Cs2SnCl2At2 (I4/mmm, no. 139), bromine substitutional on chlorine (Br_Cl), 1/10 substitution by HSE06 → substitution energy 0.28 eV
LaIrSn(10-10) (P-62m, no. 189), slab thickness = 12.9 Å by r2SCAN → density of states within about 0.2 eV of the Fermi level 0.713 states/eV per atom
CaSbO4(110) (P-1, no. 2), slab thickness = 11.4 Å by r2SCAN → computed band gap 3.06 eV
Zr6TiBi2 (P-62m, no. 189), hafnium substitutional on zirconium (Hf_Zr) (14-fold site), 5.56% Hf doping by TM → density of states within about 0.4 eV of the Fermi level 0.803 states/eV per atom
tau-manganese aluminum (P4/mmm, no. 123), tantalum substitutional on manganese (Ta_Mn), 1/16 substitution by r2SCAN+rVV10 → density of states within about 0.4 eV of the Fermi level 0.519 states/eV per atom, spin polarisation near the Fermi level -33.50 %, largest spin moment on one atom 3.051 μB
BiSb3Te6 (Pm, no. 6), nanosheet, 2-layer-thick film by LDA → electron effective mass 0.08 electron masses
Ca4Ir2Rh2AlGa (C2) by r2SCAN-L (remark: doubtful: it includes the strain energy of another functional's geometry) → energy of mixing from Ca2IrRhGa and Ca2IrRhAl in the Imm2 structure 0.137 meV/atom
PtSnNb2S8, neutral sulfur-site vacancy (V_S) (site 1 of 8) in a sheet, vs. pure elements, 36 atoms/cell by r2SCAN+SOC (remark: doubtful: it includes the strain energy of another functional's geometry) → formation energy 1.70 eV
IrNi5 (Amm2, no. 38) by PBEsol → formation energy 0.05 eV per atom
La3LuAl4O12 (Im-3m, no. 229) by PBEsol → formation energy -3.34 eV per atom
ZrAu2Al (P63/mmc), (10-10) surface, 7.6 Å film by EAM (force field) → surface energy 1.21 J/m²
Fe3Ir (P4/mmm, no. 123), neutral interstitial hydrogen atom (H_i), 32-atom supercell by MVS → density of states within about 0.4 eV of the Fermi level 0.382 states/eV per atom, spin polarisation near the Fermi level -37.76 %, net spin moment of the cell 77.08 μB, largest spin moment on one atom 3.054 μB
YbBi2O4Cl (P4/mmm, no. 123), neutral ytterbium-site vacancy (V_Yb), vs. pure elements, 32 atoms/cell by TPSS (remark: doubtful: it includes the strain energy of another functional's geometry) → formation energy 11.63 eV
AgCuHgGeTe4 (I-4), neutral Te-on-Ge antisite, 32-atom cell by PBEsol0+SOC (remark: doubtful) → computed widest gap near the Fermi level 0.836 eV, computed gap between filled and empty levels 0.836 eV
Ti2CoNi2Si10 (R-3m), neutral Ni vacancy, 45-atom cell by PBEsol → density of states within about 0.4 eV of the Fermi level 0.333 states/eV per atom
Al3AsSb2(100) (I-4m2, no. 119), slab thickness = 4.3 Å by r2SCAN+rVV10 → ionization energy 5.34 eV
Ir2ZnGa (Fm-3m, no. 225) by mBEEF (remark: doubtful) → density of states within about 0.4 eV of the Fermi level 0.316 states/eV per atom
TaSe2 (P-6m2) by rev-vdW-DF2 → computed band gap 0.00 eV; vs experimental value: TaSe2 (2H, P63/mmc): band gap = 0 eV (a metal, no gap)
FeCo6Ga3 (P21/m), (010) surface, 8.0 Å film by PBEsol → work function 4.89 eV
Ba2InO3Cl(100) (P4/nmm, no. 129), slab thickness = 10.5 Å by PBEsol → electron affinity 2.91 eV
Cu3In (P63/mmc), (0001) surface, 10.7 Å film by r2SCAN → density of states within about 0.2 eV of the Fermi level 0.341 states/eV per atom
carbon (C) (R-3m, no. 166), substitutional silicon (Si_C) (site 1 of 2), 1/64 substitution by HSE06 (remark: doubtful) → computed gap between filled and empty levels 0.124 eV
HfTiN(11-20) (P3m1, no. 156), slab thickness = 15.5 Å by HSE06 → work function 3.06 eV
YVGe(100) (P4/nmm, no. 129), slab thickness = 9.6 Å by PBEsol → surface energy 1.76 J/m²